Computed values

tetragonal LiYO2 [I41/amd] by r2SCAN => volumetric mass density 4.16 g/cm^3, decomposition energy (negative if stable) 32 meV per atom, atomisation energy per atom 5.99 eV/atom [measured: LiYO2 (phase not stated): density = 4.12 g/cm³]